1. ZrS2I2 in P-1, neutral I vacancy (site 2 of 2), 30-atom cell: LDA total magnetization of the cell 0.990 μ_B, max. atomic spin moment m_s 0.354 μ_B
2. Ir2 Zr1 in I4₁/amd, No. 141, (001) slab, film thickness 6.2 Å: r2SCAN+SOC work function φ 4.7 eV
3. Ag6 Au7 in R-3m, No. 166, (10-11) slab, film thickness 9.3 Å: HSE06 (remark: doubtful: the k-mesh, or the interpolation on it, may be too coarse) electronic DOS in a window of about ±0.2 eV centered on the Fermi energy 0.208 states/eV per atom
4. SrSeO4 in Cmcm, (001) surface, 11.3 Å film: r2SCAN+D3(BJ)-ATM IP 7.6 eV
5. Sn5BiSe6 in C2/m, Al substituting for Sn (site 3 of 3), 1 in 20: GGA-PBEsol (remark: doubtful: it relaxed to a cell whose proportions differ from the given one's by over 8%) substitution energy 0.1 eV
6. Br1 Cs2 Hg1 in Cmcm, No. 63, (001) slab, film thickness 5.2 Å: r2SCAN+SOC EA 1.7 eV
7. Al9 Co2 Sr1 in P6/mmm, No. 191, Pt dopant on a Co site, 1 in every 4 substituted: SG4 electronic DOS in a window of about ±0.4 eV centered on the Fermi energy 0.240 states/eV per atom
8. Ag3 In4 Sn1 in P3m1, No. 156, neutral N interstitial, calculated in a cell of 32 atoms: r²SCAN greatest distance moved by any host atom 0.330 angstrom